Simulation summary

Calculations on Ag2PbSiO4 in Pmmm, No. 47 with SevenNet-0 (machine-learned potential) (remark: doubtful: it includes the strain energy of another functional's geometry) yield a formation energy of -0.83 eV per atom. Calculations on BaCa2Co6O12 in P-6 with PBE+U yield a formation energy of -1.81 eV per atom. Calculations on HfGa in P-6m2, No. 187 with PBEsol yield a formation energy of -0.28 eV per atom. Calculations on Al3PAs2 in Cm, No. 8 with PET-OMat-S (machine-learned potential) yield a formation energy of -0.52 eV per atom. With revPBE, we obtain for W3Ag in P2/m, No. 10 (remark: doubtful: it includes the strain energy of another functional's geometry) a formation energy of 0.53 eV per atom. With PBE, we obtain for HfPtSi in Pnma, No. 62 (remark: doubtful: it includes the strain energy of another functional's geometry) a formation energy of -1.07 eV per atom. With PBE, we obtain for HfNbAlC in P-6m2, No. 187 (ordered P-6m2 structure with 0% unlike-atom pairs) a formation energy of -0.64 eV per atom. Calculations on Cu3PBi in Pmm2 with PBE+D3(BJ) yield a formation energy of 0.17 eV per atom. Calculations on CuNi2O3 in C2/m, No. 12 with PBE (remark: doubtful: it includes the strain energy of another functional's geometry) yield a formation energy of -0.68 eV per atom. With SevenNet-l3i5 (machine-learned potential), we obtain for gallium tantalate in Cmc2_1, No. 36 a formation energy of -2.24 eV per atom. With PET-OMat-S (machine-learned potential), we obtain for Mg3NH3 in Pm-3m, No. 221 a formation energy of -0.46 eV per atom. With PET-MAD-S 1.6 (machine-learned potential), we obtain for ordered W0.5Mo0.5Ge0.5Si1.5 in Cm, No. 8 a formation energy of -0.27 eV per atom.